Computed values

When cubic N4Ti3V (space group Pm-3m, No. 221) is calculated with GGA-PBEsol, the energy of mixing from TiN and VN in the Fm-3m structure is 10.35 meV/atom, the Poisson's ratio (Hill average) is 0.230, the longitudinal speed of sound in a polycrystal is 10.06 km/s, the transverse speed of sound in a polycrystal is 5.958 km/s and the elastic Debye temperature is 940.9 K.